First-principles data

Task: estimate the an optimally tuned hybrid (PBE-based) result for zinc-blende CdSe [F-43m].
Answer: tuned share of exact exchange at short range 31.9 % and spread of the Wannier function that it's tuned on 2.90 Å²

Q: What does r2SCAN meta-GGA give for Mg3MnTe4 [I-42m]?
A: The largest atomic moment is 4.43 μB, the magnetisation is 0.00 T and the lead of parallel spins over the best other order is -2 meV per magnetic atom.

Task: estimate the phonons at Γ and the response to a field (r2SCAN) result for high-temperature clinoenstatite (MgSiO3) [C2/c].
Answer: static permittivity, as AMSET was given it 6.4 and polar phonon's effective energy 82 meV

Q: What does Ziman's formula (on r2SCAN's electron-phonon coupling, with PBEsol's spin-orbit correction) give for Th3Si2 [P4/mbm]?
A: The rise of the phonon-limited resistivity with temperature at 300 K is 0.351 % per K.

Q: What does HSE06 hybrid DFT give for monoclinic GaZnAgTe3 [#8]?
A: The calculated band gap is 0.9 eV.

Task: estimate the r2SCAN+rVV10 result for orthorhombic Cd3TeSe2 [#43].
Answer: shear modulus 14 GPa and Young's modulus 39 GPa

Q: What does r2SCAN, harmonic give for monoclinic MoCa3O6 [#14]?
A: The lowest optical phonon at Γ (negative if imaginary) by r2SCAN is 85 cm⁻¹, the highest phonon at Γ without the LO shift by r2SCAN is 780 cm⁻¹, the lowest phonon among the waves that double the cell (negative if imaginary) by r2SCAN is 60 cm⁻¹, the most imaginary phonon (negative, or 0 if there is none) by r2SCAN is 0 cm⁻¹, the top of the phonon spectrum by r2SCAN is 784 cm⁻¹ and the mean phonon frequency by r2SCAN is 334 cm⁻¹.

Task: estimate the r2SCAN, from the optical spectrum result for hexagonal Al2MnSi [#194].
Answer: plasma energy of the free electrons 3.08 eV

Task: estimate the Boltzmann equation in r2SCAN result for orthorhombic NaP [#19].
Answer: share of the lattice thermal conductivity that is tunnelling between modes at 300 K by the Boltzmann equation in r2SCAN 27.18 %, ratio of the best direction's lattice thermal conductivity to the worst's at 300 K by the Boltzmann equation in r2SCAN 1.55, lattice thermal conductivity in its worst direction at 300 K by the Boltzmann equation in r2SCAN 0.87 W/(m K), mean width of the phonons, as a share of their frequency, at 300 K by the Boltzmann equation in r2SCAN 4.65 % and mean lattice thermal conductivity at 300 K by the Boltzmann equation in r2SCAN 1.04 W/(m K)

Task: estimate the GGA-PBEsol result for tetragonal Ga3Cu7Li2 [#139].
Answer: logarithmic mean energy of the phonons that couple 11.2 meV, London penetration depth without defects 29 nm, coherence length without defects 9162 nm and product of λ and the phonons' mean square energy 120 meV²

Task: estimate the r2SCAN meta-GGA result for the (001) surface of BiInO3 [Pna21] (remark: may be polar).
Answer: surface energy 0.9 J/m2

Task: estimate the r2SCAN meta-GGA result for rhombohedral MoV6 [#148].
Answer: volume 14 Å³/atom